DFT results

KZnP in P63/mmc was studied in GGA-PBEsol (remark: without LO-TO splitting), where its highest-frequency Γ mode without LO–TO splitting equals 327 1/cm.